Computed values

amorphous In-Ga oxide (In:Ga = 2:1), O atom (bonded to 3 In and 1 Ga at 2.08 to 2.22 Å), defect-free, quenched sample 6
functional: r2SCAN with semicore states
remark: such values missed their lab check; a learned potential made the glass
C_Q (e²qQ/h) of ¹⁷O: 1.23 MHz

MoI4/SiHCl3/H2 thermal ALD of MoSi2 (dosed in that order) on Si-terminated t-MoSi2(112) (t = tetragonal), doses: 10 Pa for 2 s then 100 Pa for 10 s then 100 Pa for 10 s, with 5 s purges
functional: a mean-field microkinetic model on rev-vdW-DF2 (worse than guessing on published processes)
remark: this model missed its lab check; growth from the precursor alone may be false; no growth of MoSi2, with solid MoI2 favoured; that may be false, as this functional puts deposition too far uphill
net Mo atom uptake per ALD cycle at 100 °C: 0.011 atoms/nm²
net Si atom uptake per ALD cycle at 100 °C: -0.010 atoms/nm²

scandium at the coincidence-lattice interface of molybdenum (110) with the nitrogen-terminated (111) face of TiN, solute coverage 1 atom per 0.98 nm², 14:13 coincidence cell, 0.8° rotation, TiN strained 0.2% and -2.7%
functional: DFT (PBEsol)
remark: the same calculation in r2SCAN missed its lab check; an idealized interface, with no sites tried inside the TiN; the fracture surfaces are metastable
solute-induced change in the work of separation per solute atom in the Rice-Wang model, solute on the TiN side after fracture (negative = embrittling): -3.60 eV

decomposition of CHNH2* to NH2* + CH* on D0₂₃-structured (I4/mmm) ZrAl3(110) with Al termination
functional: rev-vdW-DF2
remark: this method missed its lab check
activation energy from the adsorbed reactant: 0.73 eV

exchange reaction SiH2F2(g) + AlH3(g) → SiH3F(g) + AlH2F(g)
functional: PW6B95-D3(BJ)//ωB97X-D3(BJ)
remark: not checked against measurements
activation enthalpy at 298 K relative to the separated reactants on the singlet surface: -18.6 kJ/mol

the reaction MoCp(CO)2(NO)* → MoCp(CO)2* + NO* on Mo(321) precovered with 10.8 H per nm², 1.67 nm² cell
functional: RPBE//rev-vdW-DF2
remark: a lower path, on which other bonds change too, may exist; the clean surface's value is doubtful
change in transition-state energy from the clean surface, with both energies relative to the gas: 2.23 eV

regular Si-O bond in the near-interface region of SiO2 on the polar surfaces of Al0.25Ga0.75N, 1.6 Å into the amorphous SiO2 from interface 1, the metal face, (0001), of Al0.25Ga0.75N against SiO2, total charge 0, reaction: Si-O + H2O → Si-OH + H-O
functional: r2SCAN+rVV10 + transition-state theory with a kT/h prefactor
remark: one path at one site in one model; may include a change elsewhere in the stack; not checked against measurements
lg(kf/s⁻¹), ZPE-corrected, at 125 °C: -10.4
lg(kf/s⁻¹), ZPE-corrected, at 400 °C: -0.7
decadic logarithm of the ZPVE-corrected rate constant of the reverse reaction in s⁻¹ at 125 °C: -25.8
decadic logarithm of the ZPVE-corrected rate constant of the reverse reaction in s⁻¹ at 400 °C: -9.8

AlCo [Pm-3m, cubic], under isotropic tensile stress
functional: DFT (r2SCAN)
remark: run without spin, though a magnetic state lies lower at the highest stress
σ_hyd (tensile, mean linear strain 0.8%): 4.62 GPa
σ_hyd (tensile, mean linear strain 2%): 10.5 GPa
σ_hyd (tensile, mean linear strain 4%): 18.4 GPa
σ_hyd (tensile, mean linear strain 6%): 24.2 GPa
σ_hyd (tensile, mean linear strain 8%): 28.2 GPa
σ_hyd (tensile, mean linear strain 10%): 31.0 GPa